First-principles data

compound  space group  system  functional  result
orthorhombic CoSnWO6  Pbcn, orthorhombic  -  r2SCAN+U+rVV10  volume 11.2 Å³/atom
monoclinic La3Mn2Os3O14  C2, monoclinic  -  r2SCAN+U  compression modulus 163 GPa
LiZr8CoPd8Pb8  P-42m  (001) surface  r2SCAN meta-GGA  surface energy γ 1.36 J/m²
rhombohedral Cd3IrO6  R-3, rhombohedral  -  r2SCAN meta-GGA  enthalpy of formation -1.02 eV per atom